{"compound": "NbN", "space_group": "P-6m2", "system": "bound Cl–vacancy pair, with the vacancy on the N site,", "method": "r2SCAN+rVV10 on rescaled r2SCAN geometries", "remark": "not checked against measurements; the small cell strains the interstitial, raising its energy", "log₁₀ c_v for 50% Cl trapping at 100 °C (c_v in vacancies per host atom)": -113.6, "log₁₀ c_v for 50% Cl trapping at 400 °C (c_v in vacancies per host atom)": -62.8, "log₁₀ c_v for 50% Cl trapping at 800 °C (c_v in vacancies per host atom)": -39.2}